Calculated properties

Within r2SCAN, Mg5Ni4Cu [P4/mmm] is found to have a minimum magnesium–nickel bond distance d_min of 2.61 angstrom and a minimum magnesium–copper bond distance d_min of 2.69 angstrom.

Within r2SCAN+rVV10, C8H14ClN3O4S [P2_1] is found to have a minimum hydrogen–chlorine bond distance d_min of 2.14 angstrom.

HfPbK2Te4 [P2/m] was studied in r2SCAN+rVV10, where its minimum hafnium–tellurium bond distance d_min equals 2.89 angstrom, its minimum lead–tellurium bond distance d_min equals 3.18 angstrom and its minimum potassium–tellurium bond distance d_min equals 3.38 angstrom.

C15H11ClN4 [P-1] was studied in r2SCAN+rVV10, where its minimum hydrogen–nitrogen bond distance d_min equals 1.03 angstrom, its minimum carbon–hydrogen bond distance d_min equals 1.08 angstrom, its minimum carbon–nitrogen bond distance d_min equals 1.29 angstrom, its shortest C–C distance equals 1.37 angstrom and its minimum carbon–chlorine bond distance d_min equals 1.74 angstrom.

Within r2SCAN+U, PaPuO4 [I41/amd] is found to have a minimum protactinium–oxygen bond distance d_min of 2.31 angstrom and a minimum plutonium–oxygen bond distance d_min of 2.42 angstrom.

Within r2SCAN, NiMg3Y [P2_1/m] is found to have a minimum magnesium–nickel bond distance d_min of 2.68 angstrom and a minimum yttrium–nickel bond distance d_min of 2.75 angstrom.

Ag2Ba3Si4 [C2/m] was studied in r2SCAN, where its shortest Si–Si distance equals 2.32 angstrom, its minimum silver–silicon bond distance d_min equals 2.55 angstrom, its minimum barium–silicon bond distance d_min equals 3.48 angstrom and its minimum barium–silver bond distance d_min equals 3.51 angstrom.

Co3Mg2P [R-3m] was studied in r2SCAN, where its minimum cobalt–phosphorus bond distance d_min equals 2.29 angstrom and its minimum magnesium–cobalt bond distance d_min equals 2.67 angstrom.

Within r2SCAN, InNbTa4 [C2/m] is found to have a minimum tantalum–niobium bond distance d_min of 2.85 angstrom, a shortest Ta–Ta distance of 2.85 angstrom and a minimum tantalum–indium bond distance d_min of 2.93 angstrom.

NiPt2Zn [Pmmm] was studied in r2SCAN, where its minimum nickel–platinum bond distance d_min equals 2.63 angstrom and its minimum platinum–zinc bond distance d_min equals 2.66 angstrom.

AgMgUS4 [Imma] was studied in r2SCAN, where its minimum silver–sulfur bond distance d_min equals 2.51 angstrom, its minimum magnesium–sulfur bond distance d_min equals 2.58 angstrom and its minimum uranium–sulfur bond distance d_min equals 2.58 angstrom.

Ga2Ir2NiCoTi2 [P-4m2] was studied in r2SCAN, where its minimum cobalt–gallium bond distance d_min equals 2.60 angstrom, its minimum iridium–gallium bond distance d_min equals 2.60 angstrom, its minimum nickel–gallium bond distance d_min equals 2.60 angstrom, its minimum titanium–cobalt bond distance d_min equals 2.60 angstrom and its minimum titanium–iridium bond distance d_min equals 2.60 angstrom.